Calculated properties

| Crystal | Symmetry | Method | Remark | Result |
|---|---|---|---|---|
| RbNdTe₂ | #166 | r2SCAN+rVV10 | 4f levels left out | band-gap shift per unit pressure -79.8 meV/GPa; calculated slope of Eg versus the natural logarithm of volume 2.39 eV; calculated derivative of the smallest direct gap with respect to ln V 2.23 eV; bulk modulus under hydrostatic loading 29.9 GPa |
| LaV(PO₄)₂ | #5 | r2SCAN+U | - | band-gap shift per unit pressure 6.9 meV/GPa; calculated slope of Eg versus the natural logarithm of volume -0.59 eV; calculated derivative of the smallest direct gap with respect to ln V -0.60 eV; logarithmic volume derivative of the magnetic moment 0.06; bulk modulus under hydrostatic loading 86.0 GPa |
| Cs2PdBi2 | Cmcm | r2SCAN+rVV10 | - | band-gap shift per unit pressure -1.6 meV/GPa; calculated slope of Eg versus the natural logarithm of volume 0.03 eV; bulk modulus under hydrostatic loading 16.4 GPa |
| RhSiTe | #14 | DFT-r2SCAN | - | band-gap shift per unit pressure 9.9 meV/GPa; calculated slope of Eg versus the natural logarithm of volume -1.23 eV; calculated derivative of the smallest direct gap with respect to ln V -1.99 eV; bulk modulus under hydrostatic loading 124 GPa |
| BaCu₂Se₂ | #139 | DFT-r2SCAN | - | band-gap shift per unit pressure -19.1 meV/GPa; calculated slope of Eg versus the natural logarithm of volume 1.17 eV; calculated derivative of the smallest direct gap with respect to ln V 1.17 eV; bulk modulus under hydrostatic loading 61.6 GPa |
| Mn₅CrO₈ | #12 | r2SCAN+U | - | band-gap shift per unit pressure -5.6 meV/GPa; calculated slope of Eg versus the natural logarithm of volume 0.89 eV; calculated derivative of the smallest direct gap with respect to ln V 0.83 eV; logarithmic volume derivative of the magnetic moment 0.20; bulk modulus under hydrostatic loading 160 GPa |
| NiB₁₂H₁₂ | #15 | r2SCAN+rVV10 | - | band-gap shift per unit pressure -57.7 meV/GPa; calculated slope of Eg versus the natural logarithm of volume 0.61 eV; calculated derivative of the smallest direct gap with respect to ln V 0.46 eV; logarithmic volume derivative of the magnetic moment 0.00; bulk modulus under hydrostatic loading 10.6 GPa |
| GaC₄N₂H₄Cl₃ | #15 | r2SCAN+rVV10 | - | band-gap shift per unit pressure -90.8 meV/GPa; calculated slope of Eg versus the natural logarithm of volume 1.30 eV; calculated derivative of the smallest direct gap with respect to ln V 1.20 eV; bulk modulus under hydrostatic loading 14.3 GPa |
| Ba₂SrSb₂ | #14 | r2SCAN+rVV10 | - | band-gap shift per unit pressure -81.6 meV/GPa; calculated slope of Eg versus the natural logarithm of volume 2.12 eV; calculated derivative of the smallest direct gap with respect to ln V 1.17 eV; bulk modulus under hydrostatic loading 26.0 GPa |
| La₅Nb₂O₁₂ | #12 | DFT-r2SCAN | - | band-gap shift per unit pressure -3.1 meV/GPa; calculated slope of Eg versus the natural logarithm of volume 0.44 eV; calculated derivative of the smallest direct gap with respect to ln V 0.70 eV; logarithmic volume derivative of the magnetic moment 0.49; bulk modulus under hydrostatic loading 141 GPa |
| LiGa(NH2)4 | P21/c | r2SCAN+rVV10 | - | band-gap shift per unit pressure 137 meV/GPa; calculated slope of Eg versus the natural logarithm of volume -2.52 eV; calculated derivative of the smallest direct gap with respect to ln V -2.52 eV; bulk modulus under hydrostatic loading 18.4 GPa |
| RbFe(SeO3)(SeO4) | R-3m | r2SCAN+U | - | band-gap shift per unit pressure 1.1 meV/GPa; calculated slope of Eg versus the natural logarithm of volume -0.02 eV; calculated derivative of the smallest direct gap with respect to ln V -0.05 eV; logarithmic volume derivative of the magnetic moment 0.01; bulk modulus under hydrostatic loading 22.4 GPa |
| BaLaAgTe₃ | #11 | r2SCAN+rVV10 | - | band-gap shift per unit pressure -55.1 meV/GPa; calculated slope of Eg versus the natural logarithm of volume 1.88 eV; calculated derivative of the smallest direct gap with respect to ln V 1.15 eV; bulk modulus under hydrostatic loading 34.2 GPa |
| LiTlBr4 | I-4 | r2SCAN+rVV10 | - | band-gap shift per unit pressure -199 meV/GPa; calculated slope of Eg versus the natural logarithm of volume 2.32 eV; calculated derivative of the smallest direct gap with respect to ln V 2.32 eV; bulk modulus under hydrostatic loading 11.7 GPa |
| BaMn₂V₂O₈ | #142 | r2SCAN+U | - | band-gap shift per unit pressure -48.8 meV/GPa; calculated slope of Eg versus the natural logarithm of volume 4.15 eV; calculated derivative of the smallest direct gap with respect to ln V 4.22 eV; logarithmic volume derivative of the magnetic moment 0.12; bulk modulus under hydrostatic loading 85.0 GPa |
| Ca₂LaTaO₆ | #7 | DFT-r2SCAN | - | band-gap shift per unit pressure 6.3 meV/GPa; calculated slope of Eg versus the natural logarithm of volume -0.89 eV; calculated derivative of the smallest direct gap with respect to ln V -0.59 eV; bulk modulus under hydrostatic loading 140 GPa |
| La₃NiFeS₇ | #173 | DFT-r2SCAN | - | band-gap shift per unit pressure -22.6 meV/GPa; calculated slope of Eg versus the natural logarithm of volume 1.18 eV; calculated derivative of the smallest direct gap with respect to ln V 1.05 eV; logarithmic volume derivative of the magnetic moment 0.20; bulk modulus under hydrostatic loading 52.1 GPa |
| C₁₀H₇BF₂N₂O₂ | #2 | r2SCAN+rVV10 | - | band-gap shift per unit pressure -129 meV/GPa; calculated slope of Eg versus the natural logarithm of volume 1.51 eV; calculated derivative of the smallest direct gap with respect to ln V 1.38 eV; bulk modulus under hydrostatic loading 11.7 GPa |
| CuHPO3·2H2O | P212121 | DFT-r2SCAN | - | band-gap shift per unit pressure -36.3 meV/GPa; calculated slope of Eg versus the natural logarithm of volume 1.81 eV; calculated derivative of the smallest direct gap with respect to ln V 1.85 eV; logarithmic volume derivative of the magnetic moment 0.01; bulk modulus under hydrostatic loading 49.9 GPa |
| Mg2TeSe | R3m | r2SCAN+rVV10 | - | band-gap shift per unit pressure 59.4 meV/GPa; calculated slope of Eg versus the natural logarithm of volume -2.58 eV; calculated derivative of the smallest direct gap with respect to ln V -2.58 eV; bulk modulus under hydrostatic loading 43.5 GPa |
| C₂H₁₀CdCl₄N₂ | #14 | r2SCAN+rVV10 | - | band-gap shift per unit pressure 12.3 meV/GPa; calculated slope of Eg versus the natural logarithm of volume -0.36 eV; calculated derivative of the smallest direct gap with respect to ln V -1.09 eV; bulk modulus under hydrostatic loading 29.1 GPa |
| C₄H₈Li₂O₈ | #2 | r2SCAN+rVV10 | - | band-gap shift per unit pressure -42.3 meV/GPa; calculated slope of Eg versus the natural logarithm of volume 1.32 eV; calculated derivative of the smallest direct gap with respect to ln V 1.91 eV; bulk modulus under hydrostatic loading 31.3 GPa |
| C₆H₈CdCl₂N₂ | #11 | r2SCAN+rVV10 | - | band-gap shift per unit pressure -5.6 meV/GPa; calculated slope of Eg versus the natural logarithm of volume 0.09 eV; calculated derivative of the smallest direct gap with respect to ln V -0.84 eV; bulk modulus under hydrostatic loading 15.7 GPa |
| Bi₂Cu(SeO₃)₄ | #14 | DFT-r2SCAN | - | band-gap shift per unit pressure 8.8 meV/GPa; calculated slope of Eg versus the natural logarithm of volume -0.33 eV; calculated derivative of the smallest direct gap with respect to ln V -2.63 eV; logarithmic volume derivative of the magnetic moment 0.00; bulk modulus under hydrostatic loading 37.9 GPa |
| Ba₂CaMg₃F₁₂ | #166 | DFT-r2SCAN | - | band-gap shift per unit pressure 84.3 meV/GPa; calculated slope of Eg versus the natural logarithm of volume -5.86 eV; calculated derivative of the smallest direct gap with respect to ln V -5.53 eV; bulk modulus under hydrostatic loading 69.4 GPa |
| LaGeSbO₆ | #149 | DFT-r2SCAN | - | band-gap shift per unit pressure 44.1 meV/GPa; calculated slope of Eg versus the natural logarithm of volume -6.58 eV; calculated derivative of the smallest direct gap with respect to ln V -6.39 eV; bulk modulus under hydrostatic loading 149 GPa |
| Cu₂ZnSnSe₃S | #1 | DFT-r2SCAN | - | band-gap shift per unit pressure 36.7 meV/GPa; calculated slope of Eg versus the natural logarithm of volume -2.46 eV; calculated derivative of the smallest direct gap with respect to ln V -2.46 eV; bulk modulus under hydrostatic loading 67.0 GPa |
| ordered Sn₀.₅Ge₀.₅Se₂ | #112 | r2SCAN+rVV10 | - | band-gap shift per unit pressure -93.0 meV/GPa; calculated slope of Eg versus the natural logarithm of volume 2.31 eV; calculated derivative of the smallest direct gap with respect to ln V 2.31 eV; bulk modulus under hydrostatic loading 24.9 GPa |
| C₁₆H₁₄CdO₇ | #2 | r2SCAN+rVV10 | - | band-gap shift per unit pressure -19.2 meV/GPa; calculated slope of Eg versus the natural logarithm of volume 0.38 eV; bulk modulus under hydrostatic loading 19.9 GPa |
| MgNiCoF6 | P-31c | r2SCAN+U | - | band-gap shift per unit pressure -10.3 meV/GPa; calculated slope of Eg versus the natural logarithm of volume 1.13 eV; calculated derivative of the smallest direct gap with respect to ln V 1.17 eV; logarithmic volume derivative of the magnetic moment 0.03; bulk modulus under hydrostatic loading 109 GPa |
| K₁₁LiMn₄O₁₆ | #121 | r2SCAN+U | - | band-gap shift per unit pressure -2.2 meV/GPa; calculated slope of Eg versus the natural logarithm of volume 0.09 eV; calculated derivative of the smallest direct gap with respect to ln V 0.03 eV; logarithmic volume derivative of the magnetic moment 0.10; bulk modulus under hydrostatic loading 41.0 GPa |
| Sr₆ScCr(BO₃)₆ | #148 | r2SCAN+U | - | band-gap shift per unit pressure 14.6 meV/GPa; calculated slope of Eg versus the natural logarithm of volume -1.39 eV; calculated derivative of the smallest direct gap with respect to ln V -1.21 eV; logarithmic volume derivative of the magnetic moment 0.07; bulk modulus under hydrostatic loading 95.2 GPa |